{"formula": "InGaZnO₄ (amorphous, quench rate = 3 K/ps)", "case": "Zn atom (bonded to 4 O; to 5 O without the defect; 3.45 Å from the defect) at an O vacancy (charge +2; the missing O was bonded to 1 In, 1 Ga and 1 Zn; nearest metals Zn at 2.3 Å, Zn at 2.8 Å, Ga at 3.0 Å, Ga at 3.0 Å and In at 3.2 Å)", "xc": "r²SCAN", "remark": "not checked against measurements; a learned potential made the glass; without the cell's charged background, about 0.2 eV higher per unit of positive charge; with the core hole its sign may differ", "initial-state Zn 1s core-level binding energy shift relative to the Zn average in the defect-free film [eV]": -0.25, "initial-state ΔBE(Zn 1s) vs. the same atom without the defect [eV]": -0.16}